DFT results

## CoAl in P3m1, No. 156, (11-20) face, 8.0-Å-thick slab
hybrid DFT (HSE06) results
net magnetization: 0.87 μB per atom

## Fe3As in P63/mmc, No. 194, (0001) face, 4.2-Å-thick slab
DFT-PBEsol results
net magnetization: 1.60 μB per atom

## CoPd4Al5 in P4/mmm, No. 123, (101) face, 8.7-Å-thick slab
DFT (r2SCAN) results
net magnetization: 0.06 μB per atom

## RbK2OsO4 in I-4m2, (100) surface, 9.5 Å film
hybrid DFT (HSE06) results
net magnetization: 0.12 μB per atom

## CoPdNi2 in I-4m2, (100) surface, 8.9 Å film
DFT (r2SCAN) results
net magnetization: 0.95 μB per atom

## LiMnF4 in P21/c, No. 14, (010) face, 4.6-Å-thick slab
DFT-PBEsol results
net magnetization: 0.67 μB per atom

## Ti3RhCo8 in P2/m
DFT-PBEsol results
remark: doubtful: two programs disagree under PBEsol
net magnetization: 0.14 μB per atom

## GdCuOSe in P4/nmm, No. 129
TASK results
net magnetization: 1.75 μB per atom